Calculated properties

According to RPBE//r2SCAN+rVV10, the reaction Ru(EtCp)2 → C14H17Ru* + H* (by C-H scission, with the H going to the surface's O; Ru(EtCp)2 = bis(ethylcyclopentadienyl)ruthenium) on Mo(110) with a (2×1) array of threefold-coordinated O adatoms at a coverage of 0.5 ML (1.12 nm² cell) (remark: r2SCAN+rVV10 missed its lab check on barriers; crowded by its periodic images) has an E_a from the adsorbed state of 0.95 eV and a ΔE_TS (vs. separated reactants) of 1.48 eV.
According to transition-state theory on optB88-vdW//r2SCAN+rVV10, tetrakis(ethylmethylamido)hafnium adsorbed on 4H-SiC(0001), with one H on each top Si atom (1.56 nm² cell) (remark: not checked against measurements; on the hexagonally stacked one of this polytype's two terraces) has a lg(k_des/s⁻¹), molecular desorption, T = 150 °C of 9.5, a lg(k_des/s⁻¹), molecular desorption, T = 250 °C of 11.3 and a lg(k_des/s⁻¹), molecular desorption, T = 350 °C of 12.5.
At the optB88-vdW//r2SCAN+rVV10 level, the reaction MoCl5 → MoCl4* + Cl* at a full inhibitor layer of benzenethiol (bound by PhSH → C6H5S* + ½ H2; 2.8 per nm²) on bare TiN(100) (1.78 nm² cell) (remark: not checked against measurements; the inhibitors move aside, over an unknown barrier) shows a reaction energy from the separated reactants to the adsorbed products of -2.80 eV.
According to rev-vdW-DF2//r2SCAN+rVV10, H2O adsorbed on a full inhibitor layer of 2,2,6,6-tetramethyl-3,5-heptanedione (enol) (bound by Hthd + NH2* → C11H19O2* + NH3; 1.7 per nm²) on amorphous Si3N4 with surface densities of 4.3 NH2 and 4.3 NH per nm² (1.16 nm² cell) (remark: r2SCAN+rVV10 missed its lab check on layers' densities and losses; one patch of a glass that a learned potential made; the slab has a lower form) has an energy of molecular adsorption, with negative values meaning bound of -0.31 eV.
According to transition-state theory on ωB97M-V//r2SCAN+rVV10, H2 adsorbed on O-Ru(PhEt)(Et-chd·H)* on a-HfO2 (6.7 OH per nm²), formed by reaction of Ru(PhEt)(Et-chd) with O-H* (1.19 nm² cell) (remark: not checked against measurements; one patch of a glass that a learned potential made; the precursor's own reaction is doubtful) has an Arrhenius E_des for intact molecular desorption at 250 °C of 0.08 eV, a lg(k_des/s⁻¹), molecular desorption, T = 150 °C of 12.4, a lg(k_des/s⁻¹), molecular desorption, T = 250 °C of 12.6, a lg(k_des/s⁻¹), molecular desorption, T = 350 °C of 12.7 and a lg(k_des/s⁻¹), molecular desorption, T = 450 °C of 12.8.
According to transition-state theory on optB88-vdW//r2SCAN+rVV10, the reaction O-H* + MoO2Cl2 → O-MoO2Cl* + HCl at a full inhibitor layer of (dimethylamino)trimethylsilane (bound by SiMe3(NMe2) + H* → SiC3H9* + C2H7N; 2.3 per nm²), less one molecule per cell, on hydroxylated rutile SnO2(110), with 4.7 terminal OH and 4.7 bridging OH per nm² (1.29 nm² cell, gas at 10 Pa) (remark: not checked against measurements; sensitive to the slab's thickness; with estimated vibrations) has an Arrhenius activation energy for reaction from the adsorbed state (400 °C) of 0.68 eV, a log10 of the forward rate constant from the adsorbed state (s⁻¹) at 400 °C of 8.2, a log k_b (base 10, backward reaction, s⁻¹) at 400 °C of 10.0 and a base-10 logarithm of the reactive sticking coefficient, 400 °C of -3.2.
According to transition-state theory on rev-vdW-DF2//r2SCAN+rVV10, tris(methylcyclopentadienyl)yttrium adsorbed on a full inhibitor layer of (dimethylamino)trimethylsilane (bound by SiMe3(NMe2) → SiC5H14N* + ½ H2; 2.0 per nm²) on W (110), bare (1.48 nm² cell) (remark: not checked against measurements; with estimated vibrations) has an Arrhenius E_des for intact molecular desorption at 250 °C of 0.85 eV, a lg(k_des/s⁻¹), molecular desorption, T = 150 °C of 9.7, a lg(k_des/s⁻¹), molecular desorption, T = 250 °C of 11.7 and a lg(k_des/s⁻¹), molecular desorption, T = 350 °C of 13.0.
According to transition-state theory on optB88-vdW//r2SCAN+rVV10, tris(acetylacetonato)rhodium adsorbed on a full inhibitor layer of aniline (bound by aniline → C6H6N* + ½ H2; 1.9 per nm²) on Ru (0001), bare (1.57 nm² cell) (remark: not checked against measurements; with estimated vibrations) has an Arrhenius E_des for intact molecular desorption at 250 °C of 1.06 eV, a lg(k_des/s⁻¹), molecular desorption, T = 150 °C of 6.2, a lg(k_des/s⁻¹), molecular desorption, T = 250 °C of 8.6 and a lg(k_des/s⁻¹), molecular desorption, T = 350 °C of 10.2.
At the rev-vdW-DF2//r2SCAN+rVV10 level, the reaction [C6H6N]* + Ru(tmm)(CO)3 → [C6H6N]Ru(tmm)(CO)2* + CO (Ru(tmm)(CO)3 = tricarbonyl(trimethylenemethane)ruthenium) at a full inhibitor layer of aniline (bound by aniline → C6H6N* + H*; 2.7 per nm²), less one molecule per cell, on bare amorphous Al2O3 (1.11 nm² cell) (remark: not checked against measurements; one patch of a glass that a learned potential made) shows a reaction energy from the separated reactants to the adsorbed products of 1.04 eV and an energy of the separated products relative to the separated reactants of 1.40 eV.
At the r2SCAN+rVV10 level, the reaction MoO2Cl2 → MoOCl2* + O* at a full inhibitor layer of pyridine (bound by pyridine → C5H4N* + ½ H2; 5.2 per nm²) on bare TaN(100), cubic phase, distorted (1.54 nm² cell) (remark: not checked against measurements; the adsorbed precursor is ionized, so this holds only at about one per cell; the ideal slab's distortion is peculiar to this cell; the reference layer relaxed to a lower form) shows an E_a from the adsorbed state of 1.65 eV.
At the ωB97M-V//r2SCAN+rVV10 level, HfCl4 adsorbed on Si0.5Ge0.5(100), with OH on each dimer's Si and H on its Ge, on alternate sides of the row (1.22 nm² cell) (remark: not checked against measurements; one random arrangement of the alloy) shows an energy of molecular adsorption, with negative values meaning bound of -1.35 eV.
At the ωB97M-V//r2SCAN+rVV10 level, the reaction Ru(tmm)(CO)3 → Ru(tmm)(CO)2* + CO (Ru(tmm)(CO)3 = tricarbonyl(trimethylenemethane)ruthenium) at a full inhibitor layer of 1,3-diisopropylimidazol-2-ylidene (bound by IiPr + H* → C9H17N2*; 0.7 per nm²) on amorphous SiO2 with 4.1 OH per 100 Å² of surface (1.45 nm² cell) (remark: not checked against measurements; one patch of a glass that a learned potential made; the slab has a lower form) shows a reaction energy from the separated reactants to the adsorbed products of -0.02 eV and an energy of the separated products relative to the separated reactants of 0.27 eV.
According to transition-state theory on r2SCAN+rVV10, the reaction Ru(tmm)(CO)3 → Ru(tmm)(CO)2* + CO* (Ru(tmm)(CO)3 = tricarbonyl(trimethylenemethane)ruthenium) at a full inhibitor layer of methanethiol (bound by MeSH → CH3S* + ½ H2; 6.1 per nm²), less one molecule per cell, on Cu (111), bare (1.48 nm² cell, gas at 10 Pa) (remark: not checked against measurements; a spectator ligand has slipped on or left its metal; an unconfirmed saddle; the inhibitors move aside, over an unknown barrier; the top may be a constrained point on the way into the layer; with estimated vibrations) has a log10 A (s⁻¹), reaction from the adsorbed state, 250 °C of 12.6 and a log10 of the forward rate constant from the adsorbed state (s⁻¹) at 250 °C of -2.9.
At the r2SCAN+rVV10 level, the reaction Ru(dmbd)(CO)3 → Ru(dmbd)(CO)2* + CO (Ru(dmbd)(CO)3 = tricarbonyl(2,3-dimethylbutadiene)ruthenium) on (NH2 + H)/Si(100)-(2×1) (1 NH2 and 1 H per dimer, all NH2 on the same side of the row) (1.18 nm² cell) (remark: this method missed its lab check on barriers) shows an E_a from the adsorbed state of 1.64 eV and a ΔE_TS (vs. separated reactants) of 1.02 eV.
At the transition-state theory on r2SCAN+rVV10 level, (1,3-cyclohexadiene)(p-cymene)ruthenium adsorbed on bare Pt(111) (1.07 nm² cell) (remark: crowded by its periodic images; its electronic state is in doubt; the adsorbed molecule has a nearly broken bond) shows an Arrhenius E_des for intact molecular desorption at 250 °C of 3.49 eV, a log10 A (s⁻¹), molecular desorption, 250 °C of 20.4, a lg(k_des/s⁻¹), molecular desorption, T = 150 °C of -21.2, a lg(k_des/s⁻¹), molecular desorption, T = 250 °C of -13.2, a lg(k_des/s⁻¹), molecular desorption, T = 350 °C of -7.9 and a lg(k_des/s⁻¹), molecular desorption, T = 450 °C of -4.0.
At the r2SCAN+rVV10 level, the reaction O-H* + Ru(EtCp)2 → O-Ru(EtCp)* + EtCpH (Ru(EtCp)2 = bis(ethylcyclopentadienyl)ruthenium) at a full inhibitor layer of pyridine (bound by pyridine → pyridine*; 1.9 per nm²) on disordered RuO2 layer on Ru(0001), with 3.8 OH per nm² (a model of ruthenium's native oxide) (1.57 nm² cell) (remark: not checked against measurements; an unconfirmed saddle; one patch of a glass that a learned potential made; the reference layer relaxed to a lower form) shows a ΔE_TS (vs. separated reactants) of 0.64 eV, an E_a from the adsorbed state of 1.81 eV and a change in transition-state energy due to the inhibitor (inhibited − uninhibited, most favorable site on each) of 0.36 eV.
According to RPBE//r2SCAN+rVV10, the reaction C3H9Si* → CH3* + C2H6Si* at a full inhibitor layer of (dimethylamino)trimethylsilane (bound by SiMe3(NMe2) → SiC3H9* + C2H6N*; 1.3 per nm²) on bare TiSi2 (C54) (001) (1.57 nm² cell) (remark: r2SCAN+rVV10 missed its lab check on layers' densities and losses; the products may lie far above their lowest places; the slab has a lower form) has a ΔE_rxn (adsorbed products) of 0.63 eV.
At the optB88-vdW//r2SCAN+rVV10 level, the reaction Ru(PhEt)(Et-chd) → Ru(PhEt)* + Et-chd (Ru(PhEt)(Et-chd) = (1-ethyl-1,4-cyclohexadiene)(ethylbenzene)ruthenium) on native cobalt oxide, modelled as wurtzite CoO(0001) with 5.7 bridging OH/nm² (1.40 nm² cell) (remark: r2SCAN+rVV10 missed its lab check on barriers; a lower path may exist; this method nearly closes the oxide's gap) shows a ΔE_TS (vs. separated reactants) of -0.12 eV.
According to transition-state theory on r2SCAN+rVV10, H2 adsorbed on AlN(0001), with NH2 on three in four of the top Al atoms and NH3 on the rest, carrying the product of Mo(PhEt)2 → Mo(PhEt)* + PhEt (1.00 nm² cell, gas at 10 Pa) (remark: not checked against measurements; its electronic state is in doubt; the polar slab has an unscreened field; the precursor's own reaction is doubtful) has a log10(θ) at adsorption-desorption equilibrium for the intact molecule, 250 °C, reactions ignored of -7.0.
According to HSE06-D3(BJ)//r2SCAN+rVV10, the reaction Ru(acac)2(CO)2 → Ru(acac)(CO)2* + acac* (Ru(acac)2(CO)2 = bis(acetylacetonato)dicarbonylruthenium) on hydroxylated monoclinic ZrO2(-111), with 4.5 bridging OH per nm² (1.33 nm² cell) (remark: r2SCAN+rVV10 missed its lab check on barriers; a higher saddle may lie on the way; crowded by its periodic images; includes a rearrangement of the surface; the adsorbed molecule has a nearly broken bond) has an E_a from the adsorbed state of 1.26 eV.
According to r2SCAN+rVV10, an inhibitor layer of (dimethylamino)trimethylsilane (bound by SiMe3(NMe2) + H* → SiC3H9* + C2H7N) on amorphous Ta2O5 with 4.7 OH per nm² (1.27 nm² cell) (remark: this method missed its lab check on layers' densities and losses; one patch of a glass that a learned potential made; the slab has a lower form) has an areal density at saturation (limit: no sites left, or further molecules bound more than 0.7 eV less strongly than the first) of 3.9 molecules per nm².
According to transition-state theory on rev-vdW-DF2//r2SCAN+rVV10 (no better than guessing on published processes), the initial uptake of bis(cyclopentadienyl)dimethylhafnium with no inhibitor on bare Cu(111) versus amorphous Ta2O5 with 4.7 OH per nm² (precursor at 10 Pa) (remark: this method missed its lab check on sticking probabilities; first steps on ideal surfaces, not a film's selectivity; one patch of a glass that a learned potential made; the limits are for a further step that takes 1 s or no time; the slab has a lower form; this approach missed its lab check on selectivity; uptake on Cu(111) may be too high; uptake on Ta2O5 may be too high) has a log10 uptake-rate ratio, Cu(111) over Ta2O5, at 150 °C (lower bound) of -10.5, a log10 uptake-rate ratio, Cu(111) over Ta2O5, at 250 °C (lower bound) of -9.4, a log10 uptake-rate ratio, Cu(111) over Ta2O5, at 350 °C (lower bound) of -8.3, an upper limit of the log10 uptake-rate ratio Cu(111)/Ta2O5 at 150 °C of -6.8 and an upper limit of the log10 uptake-rate ratio Cu(111)/Ta2O5 at 250 °C of -6.6.